Computed values

We ran AM05 on hexagonal gallium phosphide and found that its electron band mass is 0.17 m_e. As measured, GaP (F-43m) has an electron mass of 0.25 m_e (n-type, cyclotron mass, B along [100], pulsed-field cyclotron resonance). When LiCaP in P-62m is calculated with LDA, the electron band mass is 0.35 m_e.